Simulation summary

Crystal, Space group, Case, Functional, Remark, Result
tetragonal Ge1 Si3, "P-4m2, #115", "Mo-for-Ge substitution, ordered phase of the alloy", DFT-r2SCAN, "may be far off, from a poor partition", Bader charge on Mo for defect charge state q = 0 0.29 e; Bader charge on Mo for defect charge state q = -1 0.18 e
α-cristobalite SiO2(101) with 4.9 single silanols per nm², -, "band of the antisymmetric Si-O stretch of O bonded to two Si (one mode per cell) at the reacting site before the step O-SiH2I* + H2O → O-SiH2(OH)* + HI (earlier: SiH2I2 binds at O-H and loses I as HI), 1.6 nm² cell", r2SCAN+rVV10, not checked against measurements, IR band intensity per simulation cell (electric field along the surface normal) 300 km/mol
4H-SiC, P63mc, "Pd on C's site, 4H polytype, hexagonal (h) C site, charge +2, no free-carrier scattering, 1e20 defects/cm³, averaged over directions", r2SCAN + T-matrix and Boltzmann transport, this method missed its lab check on dopants that give free carriers; the defect's scattering is probably a little low, lattice thermal conductivity κ_L at room temperature including only the force-constant perturbation of the defect 200 W/m-K
a-InGaZnO4, -, "O atom (bonded to 4 In; 2.89 Å from the defect) at an O vacancy holding one H (charge +1; as H on metal; the missing O was bonded to 1 In, 1 Ga and 1 Zn; nearest metals In at 1.9 Å, Ga at 2.3 Å, Zn at 2.4 Å, In at 2.8 Å and In at 3.4 Å)", DFT-r2SCAN, "not checked against measurements; a learned potential made the glass; without the cell's charged background, about 0.2 eV higher per unit of positive charge; with the core hole its sign may differ", "initial-state ΔBE(O 1s) vs. the O mean in the defect-free film 0.06 eV; O 1s binding energy shift without final-state effects, relative to the same atom in the absence of the defect -0.36 eV"
amorphous In-Ga-Zn-O (In:Ga:Zn = 4:2:3), -, "Ga atom (bonded to 4 O; 3.57 Å from the defect) at an O vacancy (charge +2; the missing O was bonded to 1 Ga and 2 Zn; nearest metals Zn at 2.0 Å, Ga at 2.1 Å, Zn at 2.3 Å, In at 3.5 Å and Ga at 3.6 Å)", HSE06 on r2SCAN geometries, such values missed their lab check; a learned potential made the glass, gallium-71 quadrupolar coupling C_Q 20.0 MHz
the second transition state in the aqueous oxidation of the Si-H bond of Si(OSiH3)2(SiH3)-H (a cluster model of silicon's native oxide) by peracetic acid, -, "3 further explicit waters, etchant at 1 mol/L, multistep oxidation; at this point: H-O forms, Si-H breaks, O-O breaks and H transfer", B3LYP-D4/C-PCM, -, d(Si–H) for the bond to the leaving group 1.573 angstrom; imaginary frequency magnitude 486 cm⁻¹
sapphire (Al2O3), -, "interstitial H adjacent to an Al-site vacancy, charge 0, spin 1, about C1 symmetry, nucleus: O with 3 Al at 1.87 to 1.96 Å, 2.98 Å from the atom with the most spin", r2SCAN on HSE06 geometries, the ground state is unsure; in a test radical the isotropic part was over 25% off the all-electron value, isotropic hyperfine interaction with the oxygen-17 nucleus -43.1 MHz; anisotropic ¹⁷O hyperfine coupling constant b (A∥ = a + 2b) -53.0 MHz
"aqueous Ge(OSiH3)(SiH3)2-SiH3 + HO2⁻ reaction (oxidation at the Ge–Si bond, cluster model of SiGe under native oxide)", -, "explicit solvation by 3 extra waters, 1 molar etchant, oxidation in more than one elementary step", ωB97M-V/C-PCM//B3LYP-D4, this method missed its lab check, "relative Gibbs energy of the pre-reactive complex (25 °C, separated reactants as zero) 27.7 kJ/mol; Gibbs free energy at 25 °C of adduct intermediate Int1 referenced to the infinitely separated reactants -2.7 kJ/mol; Gibbs energy of the second transition state relative to the separated reactants (Si-O forms and Ge-O breaks, 25 °C) 10.5 kJ/mol; Gibbs energy of the second intermediate relative to the separated reactants (with the bond whole, 25 °C) -12.3 kJ/mol; Gibbs energy of the third transition state relative to the separated reactants (Ge-O forms, Ge-Si breaks, O-O breaks and H transfer, 25 °C) 11.6 kJ/mol; Gibbs energy ΔG of the post-reactive complex relative to the reactants at infinite separation (25 °C) -437.8 kJ/mol"
clean (111) surface of Ir, -, "reaction Me* + H* → CH4 (ligand's removal by adsorbed hydrogen; following CH4 → Me* + H*), A = 1.02 nm² per surface cell", r2SCAN+rVV10, not checked against measurements, "reaction energy to the separated products 0.26 eV; reaction energy to the adsorbed products, before desorption 0.07 eV; desorption energy E_des (gaseous product) 0.19 eV"
TiO2 in the rutile structure with Mg on 1 of the Ti sites and 1 O site left vacant in 8 formula units, -, "lowest-energy config. found, (110) film, ε_biaxial = 0%, SG Cm, ideal rutile axes a ≤ b", DFT (LDA), not checked against measurements; for one orientation of the dopants, a 4.565 angstrom; b-axis length 4.565 angstrom; c-axis lattice constant 2.952 angstrom; formula-unit volume 30.76 Å3; max. cell-angle deviation from 90° 1.5 °
SiCl3 + H⁻ channel of DEA to gaseous SiHCl3, -, -, r2SCAN-D4//ωB97X-D3(BJ), not checked against measurements, thermodynamic threshold energy at 0 K 3.00 eV
gas-phase reaction AlH2(Me-amd) → AlH2(CH3NC(CH3)NCH2) + H, -, "Me-amd: N,N'-dimethylacetamidinate", a collision-limit estimate on r2SCAN-D4//PBE0-D3(BJ) with Lindemann falloff, not checked against measurements, upper-limit log10 k (k in s⁻¹) at 300 °C with 100 Pa of N2 as bath gas -14.8